DFT results

Task: estimate the r²SCAN result for AlZn₂AsO₆ in No. 15 (at 600 K).
Answer: 50% thermal conductivity accumulation frequency 63 cm-1 and 90% thermal conductivity accumulation frequency 170 cm-1

Task: estimate the r²SCAN result for Ni₄TiZr₂Sb₄ in No. 121 (at 600 K).
Answer: 50% thermal conductivity accumulation frequency 55 cm-1 and 90% thermal conductivity accumulation frequency 145 cm-1

Task: estimate the r²SCAN result for Ba₂CuP₂O₈ in No. 12 (at 600 K).
Answer: 50% thermal conductivity accumulation frequency 50 cm-1 and 90% thermal conductivity accumulation frequency 233 cm-1

Task: estimate the r²SCAN result for Mg2Ge3O8 in C2/m (at 300 K).
Answer: 50% thermal conductivity accumulation frequency 77 cm-1 and 90% thermal conductivity accumulation frequency 195 cm-1